Calculated properties

electron-attachment-induced cleavage of vapor-phase MgH2 into neutral MgH and the atomic hydrogen anion; B2GP-PLYP-D3(BJ)//ωB97X-D3(BJ) (remark: not checked against measurements); thermochemical threshold at 0 K: 2.36 eV
gas-phase ion-pair formation e⁻ + WF5(NEtMe) → WF4(NEtMe)⁺ + F⁻ + e⁻; PBE0-D3(BJ)//ωB97X-D3(BJ) (remark: not checked against measurements); thermochemical threshold at 0 K: 8.78 eV
electron-attachment-induced cleavage of vapor-phase RuO3F into neutral RuO2F and the atomic oxygen anion; B2GP-PLYP-D3(BJ)//ωB97X-D3(BJ) (remark: not checked against measurements); thermochemical threshold at 0 K: 1.67 eV
GeH2(OH)⁺ + H + 2e⁻ channel in electron ionization of gaseous GeH3(OH); r2SCAN-D4//ωB97X-D3(BJ) (remark: not checked against measurements); thermochemical threshold at 0 K: 11.02 eV